Computed values

| Compound | Symmetry | Case | Method | Remark | Surface energy [J/m2] |
|---|---|---|---|---|---|
| As3S6Y | R-3 | (10-10)-oriented surface | r2SCAN+rVV10 | perhaps lowered by a distortion | 0.16 |
| AsBBa3O3 | P6_3/mmc | (10-12)-oriented surface | r2SCAN+rVV10 | - | 0.80 |